Computed values

Crystal	Symmetry	System	Functional	Remark	Result
Hf3TiS8	P2	Bi substituting for Hf (site 2 of 3), 1 in 6	rSCAN	-	computed widest gap near the Fermi level 0.993 eV; computed gap between filled and empty levels 0.000 eV
Al5Ga2Ag	C2/m	Ag(Al)× defect (site 4 of 4), 32-atom cell, from the pure elements	PET-OMAD-S (machine-learned potential)	-	defect formation energy -0.15 eV
Pd14MnW	P4/mmm	v(Pd)× defect (site 3 of 5), 32-atom cell	HISS	doubtful: the cells may be in different spin or electronic states, so their differences needn't come from the stated change	density of states within about 0.4 eV of the Fermi level 0.474 states/eV per atom; spin polarisation near the Fermi level -17.71 %; net spin moment of the cell 9.637 μB
CoTa5	Cmmm	-	PBEsol	without LO-TO splitting	top optical phonon 195 cm⁻¹
(10-10) AuRh4Ti3 surface	R-3m	6.3 Å film	r²SCAN	-	density of states within about 0.2 eV of the Fermi level 0.750 states/eV per atom
(100) Fe2LaPN surface	Cmcm	3.7 Å film	AM05	-	density of states within about 0.2 eV of the Fermi level 0.847 states/eV per atom
Co2MnSe6	C2/m	two-dimensional crystal, 1 layer	MACE-MPA-0 (machine-learned potential)	doubtful: it includes the strain energy of another functional's geometry	energy of formation -0.33 eV per atom
PtSnV2S7Te	Cm	-	PBEsol	-	energy of formation -0.55 eV per atom
Hf3S2SeTe3	R3	-	HSE06+D3(BJ)	-	computed smallest direct gap 1.226 eV
(100) IrLaSbO surface	P4/nmm	12.6 Å film	r²SCAN	-	computed band gap 0.00 eV
Sn2GeS2Se4	C2/m	sheet, 1 layer	LDA	-	ionization potential 6.10 eV
Al2Ga2YLa	P-3m1	v(La)× defect, 24-atom cell	r²SCAN	-	mean outward shift of the defect site's first shell of neighbours 0.042 Å; largest shift of a host atom 0.132 Å
Fe3Pt	-	(100) film, about 7 Å thick	r²SCAN	-	density of states within about 0.2 eV of the Fermi level 0.663 states/eV per atom; spin polarisation near the Fermi level -62.21 %; largest spin moment on one atom 3.415 μB
Al3LaS6	R3	-	r²SCAN	-	hole mass (harmonic mean over directions) 0.589 m_e; shear modulus (Hill average) 31.74 GPa; Young's modulus (Hill average) 83.62 GPa; Poisson's ratio (Hill average) 0.318; longitudinal speed of sound in a polycrystal 5.804 km/s; transverse speed of sound in a polycrystal 3.002 km/s
Ga2GeO5	Pnnm	Se(O) defect (site 2 of 4), 1 in 20	HSE06	-	computed widest gap near the Fermi level 3.205 eV; computed gap between filled and empty levels 3.205 eV
Al3B2As5	R3m	-	HSE06	-	computed widest gap near the Fermi level 1.216 eV; computed gap between filled and empty levels 1.216 eV